Computed values

At the r²SCAN level, LaCuON [P4/nmm] shows a mean Bader charge (La) of 2.01 e, a mean Bader charge (Cu) of 0.68 e, a mean Bader charge (O) of -1.33 e and a mean Bader charge (N) of -1.36 e. According to r2SCAN+rVV10, hexagonal antiperovskite Ba3SbN has a mean Bader charge (Ba) of 1.24 e, a mean Bader charge (Sb) of -1.93 e and a mean Bader charge (N) of -1.78 e. According to r2SCAN+U, Bi4CoFe3O12 [P1] has a mean Bader charge (Bi) of 1.94 e, a mean Bader charge (Co) of 1.65 e, a mean Bader charge (Fe) of 1.86 e and a mean Bader charge (O) of -1.25 e. At the r²SCAN level, EuMgCd [P-62m] shows a mean Bader charge (Eu) of 1.11 e, a mean Bader charge (Mg) of 1.00 e and a mean Bader charge (Cd) of -2.11 e. At the r²SCAN level, VRu2Ir [P1] shows a mean Bader charge (V) of 1.20 e, a mean Bader charge (Ru) of -0.26 e and a mean Bader charge (Ir) of -0.69 e. According to r2SCAN+U, Li2Cu3(SeO3)2(SeO4)2 [C2/c] has a mean Bader charge (Li) of 0.91 e, a mean Bader charge (Cu) of 1.29 e, a mean Bader charge (Se) of 2.53 e and a mean Bader charge (O) of -1.13 e. According to r²SCAN, Mg7In3 [C2/m] has a mean Bader charge (Mg) of 1.19 e and a mean Bader charge (In) of -2.78 e. At the r²SCAN level, Fe3Rh4Sn [P4/mmm] shows a mean Bader charge (Fe) of 0.70 e, a mean Bader charge (Rh) of -0.68 e and a mean Bader charge (Sn) of 0.65 e. At the r²SCAN level, calcium sulphite (CaSO3) [Ama2] shows a mean Bader charge (Ca) of 1.66 e, a mean Bader charge (S) of 2.59 e and a mean Bader charge (O) of -1.42 e. According to r²SCAN, Cu2MgIn2S5 [Cm] has a mean Bader charge (Cu) of 0.53 e, a mean Bader charge (Mg) of 1.67 e, a mean Bader charge (In) of 1.31 e and a mean Bader charge (S) of -1.07 e. According to r²SCAN, Zr2TiInN [P4/mmm] has a mean Bader charge (Zr) of 1.26 e, a mean Bader charge (Ti) of 1.03 e, a mean Bader charge (In) of -1.50 e and a mean Bader charge (N) of -2.04 e. At the r²SCAN level, Cu3AsO4 [I-42m] shows a mean Bader charge (Cu) of 0.74 e, a mean Bader charge (As) of 2.65 e and a mean Bader charge (O) of -1.22 e. According to r²SCAN, C1b MnRhSb has a mean Bader charge (Mn) of 0.86 e, a mean Bader charge (Rh) of -1.00 e and a mean Bader charge (Sb) of 0.14 e. According to r²SCAN, Hf6Fe2N [P21/c] has a mean Bader charge (Hf) of 1.06 e, a mean Bader charge (Fe) of -2.20 e and a mean Bader charge (N) of -1.96 e. According to r2SCAN+rVV10, C23H22O5 [P1] has a mean Bader charge (C) of 0.19 e, a mean Bader charge (H) of 0.07 e and a mean Bader charge (O) of -1.19 e. According to r2SCAN+rVV10, TlHI2 [P21/c] has a mean Bader charge (Tl) of 0.61 e, a mean Bader charge (H) of 0.05 e and a mean Bader charge (I) of -0.33 e.